First-principles data

Formula  Symmetry  System  Theory  Remark  Surface energy [J/m2]
Ta2Co2AlSb  I-42d  (110) surface, 4.1 Å film  SevenNet-l3i5 (machine-learned potential)  -  1.66
tetragonal Ti$_4$MoC$_4$(001) surface  I4/m  4.3 Å slab  PET-OMAD-S (machine-learned potential)  -  2.01
Li3CuCl4  R3m  (11-20) surface, 9.5 Å film  r2SCAN+D3(BJ)  -  0.34
Hf5TiRh4  P4/mmm  (101) surface, 9.6 Å film  r2SCAN+SOC  doubtful: it includes the strain energy of another functional's geometry  2.39
rhombohedral Hf$_2$GaC(11$\bar{2}$0) surface  R$\bar{3}$m  4.9 Å slab  HSE06  doubtful: it includes the strain energy of another functional's geometry  2.58
Ti2VC  P63/mmc  (11-20) surface, 7.3 Å film  r²SCAN  -  2.19
cubic Ti$_6$In$_2$N(111) surface  Fm$\bar{3}$m  19.1 Å slab  PET-OMat-S (machine-learned potential)  -  1.50
tetragonal NpRu$_2$Si$_2$(100) surface  I4/mmm  4.1 Å slab  r²SCAN  doubtful: it includes the strain energy of another functional's geometry  2.26
orthorhombic TiFeP(001) surface  Pnma  10.1 Å slab  GGA-PBEsol  -  2.98
monoclinic LiPoO$_2$Br(010) surface  P2$_1$/m  8.2 Å slab  r²SCAN  -  0.41
tetragonal Li$_2$CN$_2$(100) surface  I4/mmm  3.7 Å slab  r²SCAN  -  0.41
tetragonal Mg$_7$Sn(100) surface  I4/mmm  8.9 Å slab  GGA-PBEsol  -  0.75
AgCuAl2S4  I-42m  (100) surface, 10.6 Å film  PET-MAD-S 1.6+D3(BJ) (machine-learned potential)  -  1.41
hexagonal MgPd$_3$Au$_3$(0001) surface  P6$_3$/m  9.3 Å slab  EAM (force field)  -  1.02
SrLaO4  Cm  (010) surface, 10.1 Å film  HSE06  doubtful: it includes the strain energy of another functional's geometry  0.65
monoclinic AuSn$_4$Sb(110) surface  C2/c  11.4 Å slab  WC  doubtful: it includes the strain energy of another functional's geometry  0.43
WRuGe2  Fm-3m  (110) surface, 4.3 Å film  r²SCAN  -  0.92
orthorhombic TiIr$_2$(010) surface  Cmmm  5.9 Å slab  optB88-vdW  doubtful: it includes the strain energy of another functional's geometry  3.39
tetragonal BaPd$_2$SnSb(100) surface  P4/nmm  9.3 Å slab  MS-PBEl  doubtful: it includes the strain energy of another functional's geometry  0.73
orthorhombic Rb$_2$RhCo$_2$S$_4$(110) surface  Fmmm  9.8 Å slab  LDA  doubtful: it includes the strain energy of another functional's geometry  1.07
tetragonal SrYSe$_2$F(100) surface  P4/nmm  8.1 Å slab  mBEEF  doubtful: it includes the strain energy of another functional's geometry  0.66
orthorhombic MgLaNO(100) surface  Pca2$_1$  14.2 Å slab  r²SCAN  -  0.88
monoclinic SnZnO$_2$(010) surface  Pm  8.5 Å slab  r²SCAN  -  0.69
monoclinic LaTiO$_3$(001) surface  C2/m  11.7 Å slab  GGA-PBEsol  -  1.49